Simulation summary

Compound & Space group & Functional & Result \\
\hline
BaPdS2O & Cmcm & DFT-r2SCAN & cell volume per atom 20.3 Å^3/atom \\
Pb5GeO8 & P-1 & LAK & calculated bandgap 2.71 eV \\